Formula & Space group & Method & Remark & Result \\
\hline
rhombohedral AgSc3Sb2Te2 & R3m, rhombohedral & DFT-r2SCAN & - & rigidity modulus 21 GPa; tensile modulus 56 GPa \\
trigonal TiZr2O6 & P321, trigonal & DFT-r2SCAN & - & B0 194 GPa \\
hexagonal Ta4C2As & P63/mmc, hexagonal & DFT-PBEsol & - & ΔHf -0.65 eV/atom \\
monoclinic Ru13Ti8Ge7 & Cm, monoclinic & DFT-r2SCAN & - & ΔHf -0.72 eV/atom \\
triclinic Sn4Y15K3Se14 & P-1, triclinic & DFT-r2SCAN & - & B0 56 GPa \\
RaHfSe3 & C2/m & DFT-r2SCAN & - & V/N 29.8 Å3/atom \\
tetragonal Zr3As(100) & P42/n, tetragonal & DFT-r2SCAN & - & surface formation energy 1.84 J m-2 \\
orthorhombic Bi2Sr5Te2 & Cmce, orthorhombic & DFT-HSE06 & - & calculated minimum direct band gap 1.36 eV; calculated Eg^SOC 1.06 eV \\
monoclinic Ti2Ga2O7 & C2/c, monoclinic & DFT-r2SCAN & - & rigidity modulus 42 GPa; tensile modulus 112 GPa \\
orthorhombic Zn3ReHf4 & Pmmm, orthorhombic & DFT-PBEsol & - & V/N 17.3 Å3/atom \\
trigonal Nb9C3P5SBr & P3m1, trigonal & r2SCAN+D4 & - & V/N 15.2 Å3/atom \\
triclinic Ho2ZnS2O14Te2 & P-1, triclinic & DFT-HSE06 & 4f levels left out & calculated E_gap 5.86 eV \\
trigonal RbAlW2O8 (rubidium aluminum tungstate) & P-3m1, trigonal & DFT-r2SCAN & - & B0 39 GPa \\
tetragonal Ag5W3V10Ti2 & P4/mmm, tetragonal & DFT-PBEsol & - & ΔHf -0.02 eV/atom \\
tetragonal Pt4CrMg & P4/mmm, tetragonal & DFT-r2SCAN & - & B0 196 GPa \\
orthorhombic CuAg24Ca7F48 & Cmm2, orthorhombic & DFT-r2SCAN & the magnetic order is undecided & magnetic moment 0.09 μB/atom \\